Computed values

| Crystal | System | Functional | Remark | ΔBE(Cl 2p3/2) vs. Cl bonded to B in BCl₃(g) [eV] |
|---|---|---|---|---|
| clean monoclinic HfO₂(001) slab | Cl atom (bonded to B) of intact adsorbed BCl3, coverage 0.95 per nm² | HSE06 ΔSCF on r²SCAN+rVV10 geometries | not checked against measurements; the surface is metastable, as it has a lower form; at best metastable, as a reacted form is lower; a bond of the surface opens | -1.93 |